{"compound": "(10-10)-oriented Fe2P-type BaCl2 surface", "system": "film 13.9 angstroms in thickness", "method": "DFT (PBEsol)", "electron affinity [eV]": 2.24}
{"compound": "WNbS3Se", "space_group": "P3m1, No. 156", "system": "neutral S vacancy (site 3 of 3), (0001) biaxial strain ε = +2%, 24-atom cell, relative to the pure elements", "method": "SevenNet-0 (machine-learned potential)", "remark": "doubtful: it includes the strain energy of another functional's geometry", "formation energy [eV]": 3.13}